Simulation summary

r²SCAN gives In2ZnMg (R-3m) a nearest neighbours (Zn–In) of 2.85 Å and a nearest neighbours (Mg–In) of 3.07 Å.